Calculated properties

Crystal & System & Method & Remark & Result \\
\hline
zircon-type HfSiO4 & vanadium on the Hf site, spin-polarized, total moment 0 μB at charge state +1 and 1 μB at charge state 0 & DD-r2SCAN & - & mass-weighted atomic displacement between the relaxed +1 and 0 charge states 1.78 amu^½ Å; largest atomic displacement between the +1 and 0 charge states 0.11 Å \\
an O vacancy near the interface of HfSiO4 on Si(001) & 1.2 Å into the amorphous HfSiO4 from interface 2, the lower (001) face of Si against HfSiO4, at a site bonded to 1 Hf + 1 Si & HSE06 hybrid DFT & one site in one model; one charge is only metastable; not converged with the cell's size; a lower structure may be missing; this method missed its lab check; includes rebonding & ΔQ between the relaxed geometries of charge states +2 and 0 19.3 amu^½ Å \\
beta-Si3N4 & interstitial Ta atom, total magnetic moment 0 μB for q = -1 and 1 μB for q = -2, metastable configuration at q = -1 & r2SCAN meta-GGA & one charge is never the lowest (negative U); a lower electronic state was found; the same atoms are lower as another defect & mass-weighted atomic displacement between the relaxed -1 and -2 charge states 1.19 amu^½ Å; largest atomic displacement between the -1 and -2 charge states 0.08 Å \\
cubic GaAs & Au on the Ga site, spin-polarized, total moment 2 μB at charge state 0 and 1 μB at charge state -1 & HISS & the spin is unsure & mass-weighted atomic displacement between the relaxed 0 and -1 charge states 2.68 amu^½ Å; largest atomic displacement between the 0 and -1 charge states 0.11 Å \\